Calculated properties

Within DD-r²SCAN, Rh on Ga's site in wurtzite GaN (P63mc) (net spin 2 μB at charge 0 and 3 μB at charge -1) is found to have a mass-weighted displacement ΔQ between charge states 0 and -1 of 1.45 amu^½ Å and a maximum atomic displacement between charge states 0 and -1 of 0.20 Å.
The H_i–N_O pair in monoclinic hafnium oxide (No. 14) (on the O site with 3 Hf neighbours at a mean 2.08 Å, net spin 0 μB at charge +2 and 1 μB at charge +1) was studied in HISS + one-dimensional multiphonon theory with HSE06 coupling (remark: a lower electronic state was found; one charge is never the lowest (negative U); the carrier changes its orbital on the way; one vibration describes it poorly; the host also self-traps holes; such values missed their lab check badly, and real capture can be far faster), where its direct non-radiative multiphonon capture cross-section for holes at room temperature, defect initially in charge state +1 equals 3e-21 cm².
V_O with added F near the a-HfO2/a-InGa3Zn2O8 interface (1.4 Å into the amorphous InGa3Zn2O8 from interface 1) was studied in DFT (r2SCAN) (remark: one site in one model; includes a wider rearrangement of the stack; a lower structure may be missing; not checked against measurements), where its passivation reaction energy referenced to F2 molecules, with the Fermi level at mid-gap of amorphous InGa3Zn2O8 (negative = exothermic) equals -2.25 eV and its ΔE_pass for HF → passivated defect + 1/2 H2, E_F at midgap of a-InGa3Zn2O8 (negative = exothermic) equals 0.57 eV.
Ru on Al's site in alpha-Al2O3 (R-3c) (net spin 0 μB at charge -1 and 1 μB at charge -2) was studied in HISS (remark: one charge is never the lowest (negative U)), where its mass-weighted displacement ΔQ between charge states -1 and -2 equals 1.70 amu^½ Å and its maximum atomic displacement between charge states -1 and -2 equals 0.22 Å.
the Al–La pair (neutral atoms, isolated) (lowest electronic state found, positive if the La end is positive) was studied in scalar-relativistic r²SCAN, where its electric dipole moment at an internuclear distance of 1.2 Å equals 4.73 D, its electric dipole moment at an internuclear distance of 1.3 Å equals 4.30 D, its electric dipole moment at an internuclear distance of 1.4 Å equals 4.75 D, its electric dipole moment at an internuclear distance of 1.5 Å equals 5.20 D, its electric dipole moment at an internuclear distance of 1.6 Å equals 5.58 D and its electric dipole moment at an internuclear distance of 1.8 Å equals 5.98 D.
Al on Si's site in ZrSiO4 (I41/amd) (charge -1) was studied in DFT (r2SCAN), where its average Bader charge of 4 O atoms 1.7 Å from the defect center equals -1.42 e, its average Bader charge of 2 Zr atoms 3.0 Å from the defect center equals 2.74 e, its average Bader charge of 4 O atoms 3.3 Å from the defect center equals -1.49 e, its average Bader charge of 5 O atoms 3.5 Å from the defect center equals -1.49 e, its average Bader charge of 2 Zr atoms 3.6 Å from the defect center equals 2.74 e and its net Bader charge of one silicon atom located 3.6 Å from the centre of the defect equals 3.18 e.
The S_i defect in Ru (ruthenium) (No. 194) was studied in DFT (r2SCAN), where its ΔV_rel, 216-site supercell equals 18.9 Å^3, its minimum interatomic distance between the defect atom and Ru equals 2.13 Å and its QTAIM charge of the S defect atom equals -0.53 e.
An O atom (neighbours Zn at 1.97 Å (which has 4 O), Zn at 2.00 Å (4 O), In at 2.03 Å (5 O); 2.81 Å from the defect) at an O vacancy (charge 0; the missing O was bonded to 1 In, 2 Ga and 1 Zn; nearest metals Ga at 1.6 Å, Ga at 1.7 Å, Zn at 1.8 Å, In at 2.8 Å and Ga at 3.2 Å) in In-Ga-Zn oxide (amorphous, 1:3:6 metal atomic ratio) was studied in LAK with a full core hole on r²SCAN geometries (remark: such values missed their lab check; a learned potential made the glass), where its chemical shift of the O K absorption edge onset vs. the same atom with the defect absent equals -0.42 eV and its O K-edge NEXAFS centroid shift referenced to the same atom without the defect equals -0.22 eV.
the gas-phase reaction Si(OCH3)3(CH2CH2CH3) + SiH3NHSiH3 → Si(OCH3)2(N(SiH3)2)(CH2CH2CH3) + CH3OH (second reactant: a molecular model of an imide bridge; surface modeled: silicon nitride) was studied in ωB97X-D3(BJ), where its new Si–N bond length in the first product equals 1.72 Å, its Mayer bond order of the new Si-N bond in the first product equals 1.07, its q(Si) at the reaction center of product 1 (Hirshfeld) equals 0.49 e, its r_H–O (new bond in product 2) equals 0.96 Å and its H–O Mayer bond order in the second product (new bond) equals 0.98.
Na solute in TaSi2 (tantalum disilicide) (No. 180) (rich limits set by the pure elements or spontaneous vacancies, ignoring other compounds) was studied in optB86b-vdW on r²SCAN geometries (remark: the same calculation in r2SCAN missed its lab check), where its equilibrium E_a for Si-vacancy-assisted diffusion from the ground-state site, Ta-rich equals 2.12 eV and its equilibrium activation energy Q for diffusion via Si vacancies in the Si-rich limit, measured from its lowest-energy site equals 3.54 eV.
Within rev-vdW-DF2, Me3Al on the unpassivated Nb(110) surface (coverage 0.81 per nm², intact) (remark: at best metastable, as a reacted form is lower in r2SCAN+rVV10) is found to have a closest bonding distance of adsorbate Al to surface Nb of 2.74 Å.
the gas-phase reaction SbH2 → SbH + H was studied in a collision-limit estimate on ωB97M-V//PBE0-D3(BJ) (remark: not checked against measurements), where its upper limit of log10 k∞ (k∞ in s⁻¹) at 200 °C equals -13.3, its upper limit of log10 k∞ (k∞ in s⁻¹) at 300 °C equals -8.2 and its upper limit of log10 k∞ (k∞ in s⁻¹) at 400 °C equals -4.7.
one Ge dopant at a first-layer Pt lattice site of the Pt(111) slab was studied in rev-vdW-DF2, where its height of Ge relative to the top atomic plane of the clean surface equals -0.04 Å, its displacement Δr of Ge from its nominal lattice site equals 0.04 Å, its closest germanium–platinum contact distance equals 2.74 Å, its Bader charge on Ge equals 0.64 e and its maximum host-atom displacement equals 0.04 Å.
Within PBEsol on HSE06 geometries, the Cu_Si defect in 4H-silicon carbide (No. 186) (4H polytype, charge -2, spin 1/2, on the hexagonal site of Si, about Cs symmetry) is found to have a net spin magnetization summed over all C sites of 0.59 electrons, a net spin magnetization summed over all Cu sites of 0.32 electrons and a net spin magnetization summed over all Si sites of 0.09 electrons.
gaseous TiCpH2⁺ (triplet, rearranged, cation of: (cyclopentadienyl)dihydridotitanium) was studied in ωB97X-D3(BJ), where its ZPE equals 2.694 eV.
Within RPBE on rescaled r²SCAN geometries, an added hydrogen atom in amorphous Ta50N32O18 (mean over cells, without zero-point energy) (remark: not checked against measurements; a learned potential made the glass) is found to have a dissolution energy per atom from gaseous H2 at the most stable site of -0.36 eV.
Within B3LYP-D4/C-PCM, Si–N bond cleavage by F⁻ in the silicon nitride cluster model SiF3-NHSiH3 in aqueous solution (1 further explicit water, etchant at 1 mol/L, associative path) (remark: this method missed its lab check; another path, with a much lower barrier, may be taken instead; with so few waters the separated reactants lie too high, so the etchant seems too reactive; ωB97M-V's Si-N barriers are far below those from measured etch rates) is found to have a rise in G at 25 °C evaluated between the same two points as the ωB97M-V barrier of 76.1 kJ/mol.
the gas-phase reaction [ZnCl(SH)]2 → 2 ZnCl(SH) was studied in PBE0-D3(BJ) (remark: not checked against measurements), where its 298 K dissociation enthalpy equals 103.1 kJ/mol and its reaction entropy at 298 K and 1 bar equals 172 J/(mol K).
Within harmonic transition-state theory on optB88-vdW//rev-vdW-DF2, decomposition of adsorbed W(CH3)Cl4 to adsorbed WCl4 and adsorbed CH3 on the W(110) surface (remark: the same calculation in rev-vdW-DF2 missed its lab check on barriers) is found to have a log₁₀ of the forward rate constant k_f (s⁻¹) at 200 °C of 8.1, a log₁₀ of the forward rate constant k_f (s⁻¹) at 300 °C of 9.0, a log₁₀ of the forward rate constant k_f (s⁻¹) at 400 °C of 9.5 and a log10 of the reverse rate coefficient in s⁻¹ per surface site at 300 °C, for unit coverages of the reacting species of 4.1.
Within DFT (r2SCAN), a Zn atom (bonded to 4 O; 2.40 Å from the defect) at an O vacancy (charge 0; the missing O was bonded to 1 In and 3 Zn; nearest metals In at 1.5 Å, Zn at 1.7 Å, Zn at 2.4 Å, Zn at 2.4 Å and In at 3.4 Å) in amorphous In-Zn oxide (In:Zn = 1:1) (remark: such values missed their lab check; a learned potential made the glass) is found to have a ⁶⁷Zn C_Q of -15.7 MHz and a quadrupolar asymmetry parameter η_Q of 0.77.
Within rev-vdW-DF2//r²SCAN+rVV10, the reaction [C4H9S]* + Hf(NMe2)4 → NMe2* + [C4H9S]Hf(NMe2)3* (Hf(NMe2)4 = tetrakis(dimethylamido)hafnium) at a full inhibitor layer of diethyl sulfide (bound by Et2S → C4H9S* + ½ H2; 2.7 per nm²), less one molecule per cell, on clean Cu(111) (1.48 nm² cell) (remark: not checked against measurements) is found to have an apparent activation energy relative to the separated reactants of 0.89 eV, an energy barrier with respect to the adsorbed state of 1.74 eV and a final-state energy with products adsorbed, relative to reactants at infinite separation of 0.49 eV.
Within DFT (r2SCAN), an O atom (of a hydroxyl; neighbours Zn at 1.95 Å (which has 4 O), Ga at 2.04 Å (5 O), In at 2.62 Å (4 O); H at 0.981 Å; 0.98 Å from the defect) at interstitial H (charge -1; as a hydroxyl; nearest metals Zn at 2.4 Å, Ga at 2.6 Å, Ga at 2.7 Å, Zn at 3.0 Å and Ga at 3.0 Å) in In-Ga-Zn oxide (amorphous, 1:1:2 metal atomic ratio) (remark: not checked against measurements; a learned potential made the glass; metals trap two of the electrons, and in HSE06 such forms are almost never as stable as charge +1; without the cell's charged background, about 0.2 eV higher per unit of positive charge; with the core hole its sign may differ) is found to have an initial-state contribution to the O 1s binding energy shift from the average over O atoms in the defect-free film of 0.52 eV and an O 1s binding energy shift without final-state effects, relative to the same atom in the absence of the defect of 0.94 eV.
Within r²SCAN+rVV10//rev-vdW-DF2, Mo(CH2CHCH2)Cp(CO)2 adsorbed on Mo(111) (remark: the same calculation in rev-vdW-DF2 missed its lab check on binding energies; some starts fell apart, so it may be short-lived) is found to have a ΔG of adsorption at 200 °C and a pressure of 10 Pa, harmonic adsorbate model of -3.07 eV, a ΔG of adsorption at 300 °C and a pressure of 10 Pa, harmonic adsorbate model of -2.73 eV and a ΔG of adsorption at 400 °C and a pressure of 10 Pa, harmonic adsorbate model of -2.40 eV.
The etch step (*Si)SiCl3 + HCl(g) → *SiH + SiCl4(g) (HCl breaking the last Si-Si back bond; once the site has reacted with 2 HCl) on Si(100)-(2×1) slab fully Cl-capped at the dimers, one Cl per dimer atom (1.18 nm² cell) was studied in r²SCAN+rVV10 (remark: includes the strain of a crowded layer; other bonds change too), where its zero-point energy correction to the activation barrier, relative to the adsorbed state equals -0.06 eV, its ΔZPE of the transition state relative to the separated reactants equals -0.04 eV and its difference in zero-point vibrational energy between the separated products and the separated reactants equals 0.05 eV.
Within vdW-DF2, Hf(NMe2)4 adsorbed on bare θ-TaN(0001), ending in Ta (coverage 1.12 per nm², intact) (remark: the same calculation in r2SCAN+rVV10 missed its lab check; the surface is metastable, as it has a lower form; at best metastable, as a reacted form is lower in r2SCAN+rVV10) is found to have a ΔE_ads (negative means binding) of -2.08 eV.
Within DFT (r2SCAN), a free-standing (010) nanofilm (thickness 3 nm) of NiSi (nickel monosilicide) (No. 62) (18 atomic layers) is found to have an electronic density of states at the Fermi energy, N(E_F) of 0.272 states/(eV atom).
Within ωB97M-V//ωB97X-D3(BJ), gaseous Ga(NHMe) (name: (methylamido)gallium) is found to have a N 2p character of the vertically ionized orbital of 78 %, a H 1s character of the vertically ionized orbital of 10 %, a Ga 4p character of the vertically ionized orbital of 8 % and a √⟨r²⟩ of the orbital emptied upon vertical ionization of 1.4 Å.
A neutral Sb atom on Si's site in Cl-covered Si(001)-2×1 (2.36 nm² cell) was studied in rev-vdW-DF2//r²SCAN+rVV10 (remark: r2SCAN+rVV10 missed its lab check), where its ΔE(9→top), negative when favorable equals 0.21 eV, its ΔE_seg (L9 → L2), <0 favourable equals -0.07 eV, its ΔE(9→3) between dimer rows, negative when favorable equals -0.04 eV, its E_seg(9→3), site below a dimer row, negative = favourable equals 0.05 eV, its segregation energy from the ninth to the fourth atomic layer (between the dimer rows), negative if favourable equals -0.09 eV and its E(layer 4, under a dimer row) − E(layer 9) equals 0.09 eV.
the exchange reaction Co(CH2CHCH2)(CO)3(g) + Zn(C2H5)2(g) → Co(C2H5)(CO)3(g) + Zn(CH2CHCH2)(C2H5)(g) was studied in transition-state theory with Eckart tunneling on ωB97M-V//ωB97X-D3(BJ) (remark: not checked against measurements), where its log₁₀ reaction probability per collision (100 °C, high-pressure limit) equals -14.0, its log₁₀ reaction probability per collision (200 °C, high-pressure limit) equals -12.5, its log₁₀ reaction probability per collision (300 °C, high-pressure limit) equals -11.5 and its log₁₀ reaction probability per collision (400 °C, high-pressure limit) equals -10.8.
Within r²SCAN-D4//ωB97X-D3(BJ), the gas-phase dissociative ionization e⁻ + Mg(OEt)2 → Mg(OEt) + OEt⁺ (rearranged) + 2 e⁻ (remark: not checked against measurements) is found to have a thermochemical reaction threshold ΔE(0 K) of 10.16 eV.
the gas-phase dissociative ionization e⁻ + CH2ClI → CHClI + H⁺ + 2 e⁻ was studied in CCSD(T)//ωB97X-D3(BJ), where its thermochemical reaction threshold ΔE(0 K) equals 17.68 eV.
Within PBE0-D3(BJ)//ωB97X-D3(BJ), the gas-phase dissociative electron attachment e⁻ + Ge(OH)4 → Ge(OH)3 + OH⁻ (remark: not checked against measurements) is found to have a thermochemical reaction threshold ΔE(0 K) of 2.71 eV.